Crystal, Space group, Case, Theory, Result
germanium diphosphide (GeP2), "Pbam, no. 55", at 600 K, r2SCAN+rVV10, lattice thermal conductivity within one 100 nm grain (a) 2.7 W/(m K); lattice thermal conductivity within one 100 nm grain (b) 0.71 W/(m K); lattice thermal conductivity within one 100 nm grain (c) 18 W/(m K)
La(CN2)F, Cmcm, -, r²SCAN, energy above hull 0.0 meV/atom; cohesive energy 6.30 eV/atom; density 4.95 g/cm³